A neutral N interstitial in Y3Al4Ge2 (P31m) (27-atom cell, from the pure elements) was studied in r2SCAN meta-GGA, where its E_form equals -2.21 eV. Within r2SCAN+D3(BJ)-ATM, a neutral S vacancy defect (VS) (site 2 of 2) in Cd₂Zn₂S₃Se (Fmm2, No. 42) (32-atom cell, from the pure elements) is found to have an E_form of 3.25 eV. A neutral Pd antisite on the Zr site (PdZr) in ZrPdAs (P31m, No. 157) (27-atom cell, from the pure elements) was studied in r2SCAN meta-GGA, where its E_form equals 1.17 eV. Within PET-OMat-S (machine-learned potential), a neutral Se vacancy defect (VSe) (site 3 of 4) in Mg₂PbSnSe₄ (Pmm2, No. 25) (32-atom cell, from the pure elements) is found to have an E_form of 2.35 eV. Within HSE06 hybrid DFT, a neutral O vacancy defect (VO) (3-fold site) in Sc₆ReO₁₂ (R3̄, No. 148) (38-atom cell, from the pure elements) is found to have an E_form of 3.45 eV. Within SevenNet-l3i5 (machine-learned potential), a neutral Tl vacancy defect (VTl) in Tl₂HgSiSe₄ (I4̄2m, No. 121) (32-atom cell, from the pure elements) is found to have an E_form of 0.66 eV. A neutral Hf vacancy in MnHfAs2 (P-3m1) (32-atom cell, from the pure elements) was studied in DFT (PBEsol), where its E_form equals 2.50 eV. A neutral Ca vacancy defect (VCa) in CaIrPtSi₂ (P4/nmm, No. 129) (30-atom cell, from the pure elements) was studied in HSE06 hybrid DFT (remark: doubtful: it includes the strain energy of another functional's geometry), where its E_form equals 3.69 eV.